When CaF6FeIn (P3m1, trigonal) is calculated with r²SCAN, the hole eff. mass (directional harmonic avg.) is 1.876 m_e and the highest spin magnetic moment among all atomic sites is 4.115 μB.